Computed values

Sr2Ag2NiO2Se2(100) surface (I4/mmm), 7.9 Å thick layer
functional: HSE06
remark: doubtful: it includes the strain energy of another functional's geometry
surface formation energy: 0.9 J/m2

WRhPt(110) surface (Imm2), 8.9 Å thick layer
functional: r2SCAN+SOC
remark: doubtful: it includes the strain energy of another functional's geometry
surface formation energy: 2.5 J/m2

Hf2ZrN(100) surface (Cmmm), 7.2 Å thick layer
functional: r2SCAN
surface formation energy: 1.9 J/m2

LaVO4(001) surface (I4_1/a), 11.9 Å thick layer
functional: HSE06
surface formation energy: 0.6 J/m2

CaTiF6(110) surface (Fm-3m), 11.6 Å thick layer
functional: LDA
remark: doubtful: it includes the strain energy of another functional's geometry
surface formation energy: 0.6 J/m2

scheelite-type ScVO4 (I41/a), (101) surface, 8.8 Å film
functional: r2SCAN
surface formation energy: 0.9 J/m2

Ti4Ru5Ga(110) surface (P4/mmm), 8.6 Å thick layer
functional: HSE06
remark: doubtful: it includes the strain energy of another functional's geometry
surface formation energy: 2.9 J/m2

SrPt2Si(11-20) surface (P6_222), 4.1 Å thick layer
functional: HSE06
remark: doubtful: it includes the strain energy of another functional's geometry
surface formation energy: 1.2 J/m2

Hf2MnRh(110) surface (P4/mmm), 8.9 Å thick layer
functional: r2SCAN
remark: doubtful
surface formation energy: 2.0 J/m2

Hg3Se2Te(010) surface (Cc), 6.7 Å thick layer
functional: r2SCAN
surface formation energy: 0.2 J/m2

Ca3Ag2Zn(101) surface (P4/mmm), 13.8 Å thick layer
functional: LDA
remark: doubtful: it includes the strain energy of another functional's geometry
surface formation energy: 1.1 J/m2

Hg3STe2 (Imm2), (010) surface, 20.1 Å film
functional: r2SCAN+rVV10
remark: doubtful: it includes the strain energy of another functional's geometry
surface formation energy: 0.2 J/m2

Sc3Ga2N5(010) surface (Immm), 8.9 Å thick layer
functional: PET-OMAD-S (machine-learned potential)
surface formation energy: 1.0 J/m2

AgAlS2 (Pna21), (100) surface, 13.2 Å film
functional: HSE06
surface formation energy: 0.5 J/m2

Ta5Ru3(110) surface (P4/mmm), 11.2 Å thick layer
functional: HISS
remark: doubtful: it includes the strain energy of another functional's geometry
surface formation energy: 2.7 J/m2

Cs2Ge3Te5(010) surface (C2/m), 4.3 Å thick layer
functional: r2SCAN
surface formation energy: 0.2 J/m2

BaCaZn(010) surface (C2/m), 6.7 Å thick layer
functional: r2SCAN+SOC
remark: doubtful: it includes the strain energy of another functional's geometry
surface formation energy: 0.5 J/m2

LaCu2InO4(11-20) surface (P-3m1), 9.0 Å thick layer
functional: HSE06
surface formation energy: 0.5 J/m2

Sc2PdCuAl4(110) surface (Amm2), 8.8 Å thick layer
functional: rev-vdW-DF2
remark: doubtful: it includes the strain energy of another functional's geometry
surface formation energy: 2.0 J/m2

RhNi2Al3(110) surface (P4/mmm), 12.3 Å thick layer
functional: r2SCAN+rVV10
surface formation energy: 2.1 J/m2

BaMgAg(100) surface (I4/mmm), 4.7 Å thick layer
functional: r2SCAN+SOC
surface formation energy: 0.5 J/m2

Hf4MoGe3 (I4/mcm), (101) surface, 9.3 Å film
functional: PBEsol
surface formation energy: 2.0 J/m2

EuHBr(100) surface (P4/nmm), 6.1 Å thick layer
functional: PBEsol
surface formation energy: 0.6 J/m2

Hf2VCN2(11-20) surface (P3m1), 4.7 Å thick layer
functional: r2SCAN
surface formation energy: 3.1 J/m2